DFT results

* α-Al2O3, iridium replacing aluminum, charge -3, spin 1/2, about C1 symmetry, nucleus: O with 3 Al at 1.78 to 1.88 Å, 2.55 Å from the atom with the most spin: HSE06 (remark: this charge is never the stable one) net p-electron spin within the atom's projector augmented-wave sphere 0.013 electrons
* adsorbate-free Co(0001), O atom (bonded to H, and to 3 Co of the surface) of intact adsorbed OH, adsorption density 1.19 nm⁻²: RPBE ΔSCF on r2SCAN+rVV10 geometries O 1s core-level binding energy (CLBE, Fermi-level reference, aligned to one measured peak) 531.67 eV
* ferroelectric orthorhombic HfO2, zirconium replacing hafnium neighboring zirconium replacing hafnium, charge -1, spin 1/2, about C1 symmetry, nucleus: Hf with 7 O at 2.06 to 2.23 Å, 3.51 Å from the atom with the most spin: HSE06 (remark: the electron may be partly the host's own) spin density integrated over the atom's Voronoi cell 0.013 electrons, net s-electron spin within the atom's projector augmented-wave sphere 0.001 electrons, d contribution to the site's PAW-sphere spin magnetisation 0.012 electrons
* amorphous mixed oxide of indium, gallium and zinc in the atomic proportions 1:2:1, Ga atom (bonded to 4 O at 1.82 to 1.93 Å) (the higher in coupling of 2 such), melt-quench model no. 7, without defects: LAK on r2SCAN geometries (remark: such values missed their lab check; a learned potential made the glass) ⁷¹Ga quadrupole coupling C_Q (eQV_zz/h) 19.7 MHz
* HfZrO4 (Pc, no. 7), strontium replacing hafnium neighboring strontium replacing hafnium, polar orthorhombic phase, Hf and Zr in alternate (001) planes, charge -1, spin 1/2, about C1 symmetry, nucleus: Sr with 8 O at 2.22 to 2.70 Å, part of the defect, 2.28 Å from the atom with the most spin: PBEsol on HSE06 geometries (remark: this charge is never the stable one; the isotropic part lacks core polarization) isotropic ⁸⁷Sr hyperfine coupling constant -15.2 MHz, ⁸⁷Sr anisotropic hyperfine coupling b (A∥ = a + 2b) -8.51 MHz
* Ru2Al3 (I4/mmm), Pd on Ru's site: r2SCAN Bader charge on Pd -1.99 e, local magnetic moment on Pd 0 Bohr magnetons, trace of the relaxation volume tensor 1.7 Å^3, nearest Pd–Al separation 2.57 Å, nearest Pd–Ru separation 2.96 Å
* reaction Co(acac)3* → Co(acac)2* + acac* on Al/Co-terminated CoAl(110), acac: acetylacetonate: harmonic transition-state theory on optB88-vdW//rev-vdW-DF2 (remark: the same calculation in rev-vdW-DF2 missed its lab check on barriers; the program warned about an electronic state; DFT didn't follow the whole path) log10(k_rev/s⁻¹) at 300 °C, per site at unit coverages -3.0
* HfCp(NMe2)3 adsorbed on hydroxylated monoclinic ZrO2(-111), with 4.5 bridging OH per nm², non-dissociative adsorption, θ = 0.75 nm⁻²: HSE06-D3//r2SCAN+rVV10 (remark: not checked against measurements; partly dissociated, with a bond stretched by over 18%; at best metastable, as a reacted form is lower in r2SCAN+rVV10; a bond of the surface opens) adsorption energy E_ads (negative = exothermic) -2.18 eV
* the reaction Ru(MeCp)2* → Ru(cyclo[C(CH2)CHCHCHCH])(MeCp)* + H* on Ru(0001) precovered with 1.3 (MeCp) per nm², 1.59 nm² cell: r2SCAN+rVV10//rev-vdW-DF2 (remark: the same calculation in rev-vdW-DF2 missed its lab check on clean surfaces' barriers) activation energy from the adsorbed reactant 0.62 eV, change in apparent activation energy relative to the clean surface, both measured from the gas phase 0.55 eV
* splitting of Ru(C2H4)Cl3* into RuCl3* + C2H4* on the mixed aluminum/ruthenium-terminated RuAl(110) surface: RPBE//rev-vdW-DF2 (remark: the top lies below the separated reactants or products) activation energy from the adsorbed reactant 0.15 eV
* amorphous mixed oxide of indium, gallium and zinc in the atomic proportions 5:1:6, Zn atom (bonded to 4 O at 1.90 to 2.13 Å), melt-quench model no. 5, without defects: r2SCAN with semicore states (remark: such values missed their lab check; a learned potential made the glass) ⁶⁷Zn quadrupolar coupling constant C_Q 25.3 MHz
* polar orthorhombic (Pca21) HfO2 with Gd on 6.25% of the cation sites and compensating vacancies on 1.56% of the O sites, (001) thin film, in-plane biaxial strain +2%, one Hf30Gd2O63 quasirandom supercell, homogeneous ferroelectric switching along the polar/spacer layer-exchange path: HSE06 on r2SCAN+rVV10 geometries (remark: not checked against measurements; the path passes a structure below both polar states; probably an upper bound; may be too low, as this method's own top may lie elsewhere) ferroelectric switching barrier 8.9 meV per formula unit
* glassy Ga2O3, Ga atom (bonded to 4 O; 3.38 Å from the defect) at interstitial H (charge -1; as a hydroxyl; nearest metals Ga at 2.3 Å, Ga at 2.3 Å, Ga at 2.4 Å, Ga at 2.5 Å and Ga at 2.9 Å): HSE06 on r2SCAN geometries (remark: such values missed their lab check; a learned potential made the glass; metals trap two of the electrons; includes a lasting rearrangement of the glass) ⁷¹Ga quadrupole coupling C_Q (eQV_zz/h) -17.8 MHz
* alpha-quartz GeO2 (P3121), F on O's site next to F on O's site, charge +1, spin 1/2, about C1 symmetry, nucleus: O with 2 Ge at 1.75 Å, 1.75 Å from the atom with the most spin: HSE06 (remark: this charge is never the stable one) ¹⁷O principal hyperfine coupling constant (smallest in magnitude) -61.7 MHz, intermediate-magnitude principal value of the ¹⁷O hyperfine tensor -62.5 MHz, principal component of A(¹⁷O) with the largest absolute value -104 MHz, A_iso^core(¹⁷O) 9.53 MHz
* amorphous SiO2 with 4.1 OH per nm², etch step (*O)2SiF2 + HF(g) + iPrOH(g) → (*O)SiF3 + *OH + CH3(CH(CH3)(OH))(g) (HF breaking the Si-O back bond, with iPrOH as the proton's relay; once the site has reacted with 1 HF), at the Si that starts bonded to F at 1.57, F at 1.58, O at 1.60 and O at 1.61 Å, whose 1.61 Å bond breaks, 1.45 nm² cell: HSE06-D3(BJ)//r2SCAN+rVV10 (remark: r2SCAN+rVV10 missed its lab check on barriers; one patch of a glass that a learned potential made; one site of one small amorphous model; the surface is metastable, as it has a lower form) E_act (adsorbed reactants → TS) 0.69 eV, overall E_a (max. rise from any state to a later one, incl. desorption) 1.08 eV
* •C≡Si_3 centre near the polar-face 4H-SiC/SiO2 interface, 0.8 Å into the 4H-SiC from interface 2, the C face, (000-1), of 4H-SiC against SiO2, total charge +1, reaction: among the atoms of C-H + H in a bond of the channel, a step that breaks C-H and Si-H and forms C-H and C-Si: HSE06 + transition-state theory with a kT/h prefactor (remark: one path at one site in one model; a more direct path may be much lower; the products have a lower arrangement; this method missed its lab check) log10(k_rev/s⁻¹) with zero-point energy correction at 125 °C 3.9, log10(k_rev/s⁻¹) with zero-point energy correction at 400 °C 7.8
* rutile SnO2 (P42/mnm), Y on Sn's site: DD-RSH-CAM (remark: the carriers may be the host's own; a charge may not be stable; the host's gap may be too wide; this method missed its lab check) trap level E_t − E_v (0/+) 1.47 eV, trap depth E_c − E_t (0/+) 2.67 eV
* BN (F-43m, no. 216), interstitial boron, charge 0, C2v symmetry, local vibrational mode: the 3rd highest of 3: PBEsol at r2SCAN's lattice (remark: may lie within the host's longitudinal optical band) harmonic wavenumber 1328 cm^-1
* amorphous In-Ga-O with In:Ga = 1:1, Ga atom (neighbours O at 1.84, 1.92, 1.95 and 2.09 Å; H at 1.63 Å; nearest metal Ga at 3.02 Å; 1.63 Å from the defect) at an O vacancy holding two H (charge 0; as two H on metals; the missing O was bonded to 2 In and 1 Ga; nearest metals Ga at 1.7 Å, In at 2.2 Å, In at 2.2 Å, In at 3.6 Å and Ga at 3.7 Å): r2SCAN (remark: such values missed their lab check; a learned potential made the glass) ⁷¹Ga quadrupole coupling C_Q (eQV_zz/h) -18.6 MHz, EFG tensor asymmetry 0.69
* bare bixbyite In2O3(111), surface O atom (bonded to H and 3 In; 0.1 Å above the adsorbate-free surface's top heavy atom) beside reacted H2S (split into SH (on In) and H (on O)), coverage 0.56 per nm²: r2SCAN+rVV10 (remark: other products may be lower) length of the O–H bond 0.96 Å, shortest O–In bond length 2.28 Å, largest bond length d(O–In) 2.32 Å
* 4H-SiC (P6_3mc, no. 186), vanadium replacing silicon neighboring a carbon-site vacancy, C_h plus Si_h, net spin 0 μB at charge -1, 1 μB at charge -2, metastable at charge -2: HISS (remark: such barriers missed their lab check, and real ones can be far lower) nonradiative electron capture barrier in the Marcus approximation, charge state -1 before capture 0.09 eV
* loss of one H atom from adsorbed CH3NH to the Pt(111) surface, leaving CH2NH* and H*: r2SCAN+rVV10//rev-vdW-DF2 (remark: not checked against measurements) ΔE of reaction with adsorbates at infinite separation -0.38 eV
* AbA/BcB/AbA/CaC/AbA-stacked 5-layer MoSe2, stacking written from the bottom layer up, anion sites capitalized: rev-vdW-DF2 (remark: not checked against measurements) VBM relative to the vacuum level above -5.209 eV, conduction band minimum relative to the top vacuum level -4.317 eV
* atomic-Zr-covered Al-terminated D023-ZrAl3(110) surface, slab area 1.47 × 10⁻¹⁴ cm² per cell: r2SCAN+rVV10//rev-vdW-DF2 (remark: not checked against measurements; lies above a mixture of thinner and denser layers in rev-vdW-DF2; may include the slab's own magnetism) mean formation energy per adsorbate under Zr-rich conditions (μ_Zr of the bulk solid) at 6.8 nm⁻² 0.14 eV
* one Zr atom on free-standing monolayer GaS with one S vacancy in the upper face, at the transition state for passing through: r2SCAN+rVV10 height above the mid-plane of the sheet -3.43 Å, Bader charge on the Zr atom 1.69 e, local magnetic moment on the Zr atom from Hirshfeld partitioning 0.10 Bohr magnetons, N↑ − N↓ 0.0 Bohr magnetons, closest Zr–S distance 2.43 Å, closest Zr–Ga distance 2.52 Å
* bare rutile TiO2(110), etch step *TiF + HF(g) → *TiF-F + H (on 1 O) (HF splitting its H-F bond; once the site has reacted with 1 HF), 1.15 nm² cell: transition-state theory on RPBE//r2SCAN+rVV10 (remark: not checked against measurements; a higher saddle may lie on the way; sensitive to the slab's thickness) log10 of the pseudo-first-order rate constant in s⁻¹ per free site, from the gas at 1 Torr and 250 °C -0.6, log10 of the pseudo-first-order rate constant in s⁻¹ per free site, from the gas at 1 Torr and 600 °C 0.7, log10 of the kinetic constant in s⁻¹ for the adsorbed molecule passing over the barrier at 25 °C 4.4, log10 of the kinetic constant in s⁻¹ for the adsorbed molecule passing over the barrier at 250 °C 8.2
* wurtzite AlN (P63mc), Sb on N's site, charge -1, spin 1/2, about Cs symmetry, nucleus: Al with 4 N at 1.90 to 1.94 Å, 3.24 Å from the atom with the most spin: r2SCAN on HSE06 geometries (remark: the isotropic part lacks core polarization) a_iso(²⁷Al) 42.1 MHz, ²⁷Al anisotropic hyperfine constant b (A∥ = a + 2b) 1.13 MHz
* Si–C bond cleavage by H3PO4 in the low-k organosilicate cluster model SiF3-CH3 in aqueous solution, 3 added explicit waters, c(etchant) = 1 mol/L, along the associative path: ωB97M-V/C-PCM//B3LYP-D4 (remark: this method missed its lab check) G(adduct intermediate) − G(separated reactants) at 25 °C 32.1 kJ/mol
* amorphous InGaZnO4 with 6.9 OH per nm², band of the bend of OH bonded to Ga and In (the highest in wavenumber of 5 such; one mode per cell) at the reacting site after the step O-SiH2(NEt2)* + H2O → O-SiH2(OH)* + HNEt2 (earlier: SiH2(NEt2)2 binds at O-H and loses NEt2 as HNEt2), 1.2 nm² cell: rev-vdW-DF2 (remark: not checked against measurements; one small patch, and a learned potential made the glass; the product may have lower forms) I_IR per cell (E ⊥ surface) 4.8 km/mol
* wurtzite ZnO(10-10) fluorinated to 11.9 F/nm², O atom (bonded to Ru, and to Zn of the surface) of intact adsorbed RuO4, adsorption density 0.75 nm⁻²: r2SCAN+rVV10 (remark: the surface is metastable, as it has a lower form) length of the O–Ru bond 1.71 Å, r(O_ads–Zn_surf) 2.13 Å, height above the topmost non-hydrogen atom of the adsorbate-free surface 0.0 Å
* V2AlC (P6_3/mmc, no. 194), boron hopping between interstitial positions, highest-energy transition state of (001) in-plane migration, B with 4 Al and 2 V neighbors: r2SCAN nearest B–Al separation 1.99 Å, nearest B–V separation 2.20 Å, separation of the boron atom from the closest ideal B-neighboring aluminum lattice site 1.44 Å, B hop length 1.66 Å
* CH3CH2OH(ads) on Mo(110) with an initial acetylacetonate coverage of 2.3 per nm², 1.75 nm² cell, acac: acetylacetonate: r2SCAN+rVV10//rev-vdW-DF2 (remark: the same calculation in rev-vdW-DF2 missed its lab check on clean surfaces; the layer has a lower arrangement that the search missed; the clean surface's cell may differ in width) change in adsorbate binding energy from the clean surface (positive = weakened, negative = strengthened) -0.08 eV